Computed values

Task: estimate the r2SCAN result for a sheet of Sn2SeTe (+2.4% in-plane biaxial strain).
Answer: electron affinity 3.56 eV

Task: estimate the HSEsol result for a sheet of ScGeBiTe4 (+0.5% in-plane biaxial strain) (remark: doubtful).
Answer: electron affinity 5.03 eV

Q: What does LDA give for a sheet of Ge2Bi2Te5?
A: The electron affinity is 4.42 eV.

Task: estimate the HSE06 result for a sheet of GaB3N2P2 (-1% in-plane uniaxial strain perpendicular to the shortest lattice vector) (remark: doubtful).
Answer: electron affinity 3.23 eV

Q: What does LDA give for a sheet of Hf4ZrSe10?
A: The electron affinity is 5.27 eV.

Task: estimate the AM05 result for a sheet of SnInBiTe4 (remark: doubtful).
Answer: electron affinity 4.79 eV

Q: What does PBEsol give for a sheet of WMo2S6 (+1.5% in-plane biaxial strain)?
A: The electron affinity is 4.40 eV.

Task: estimate the SCAN result for a sheet of ScAlCl6.
Answer: electron affinity 4.03 eV

Q: What does PBEsol give for a sheet of zirconium nitride iodide (fixed UNI cell)?
A: The electron affinity is 4.44 eV.

Q: What does r2SCAN+rVV10 give for a sheet of GeSc2Se4 (remark: doubtful)?
A: The electron affinity is 4.99 eV.

Q: What does MS0 give for a sheet of TiSn3Se8 (+0.75% uniaxial strain in its plane, at right angles to a shortest lattice vector)?
A: The electron affinity is 5.74 eV.

Q: What does PBEsol give for a sheet of cesium oxide?
A: The electron affinity is 1.06 eV.

Task: estimate the HSE06 result for a sheet of Sn2PtS6.
Answer: electron affinity 4.58 eV

Task: estimate the HSE06 result for a sheet of NbSe2Cl2.
Answer: electron affinity 3.76 eV

Task: estimate the PBEsol result for a sheet of Sc2Sb2STe5 (remark: doubtful).
Answer: electron affinity 4.29 eV

Task: estimate the LDA result for a sheet of Pb2SSe (-1.6% biaxial strain in its plane) (remark: doubtful).
Answer: electron affinity 3.10 eV